| Crystal | Symmetry | Method | Hull distance [meV atom⁻¹] | Cohesive energy of the solid [eV atom⁻¹] | ρ [g/cm³] | Formation enthalpy with spin-orbit coupling [eV atom⁻¹] |
|---|---|---|---|---|---|---|
| CsPtS2 | Cmcm | r²SCAN+rVV10 | 151 | 4.02 | 4.57 | -0.758 |